Task: estimate the r2SCAN+D3(BJ) result for Mo substituting for Ta in NaBi2TaO6 in R3 (1 in 4).
Answer: net spin moment of the cell 1 μB